At the r2SCAN meta-GGA level, GaCr5 (Cmmm, orthorhombic) shows a Cr–Cr nearest-neighbor distance of 2.57 Å and a nearest-neighbour Cr–Ga distance of 2.59 Å.

At the r2SCAN meta-GGA level, Ba3MoO6 (C2/m) shows a nearest-neighbour Mo–O distance of 1.93 Å and a nearest-neighbour Ba–O distance of 2.58 Å.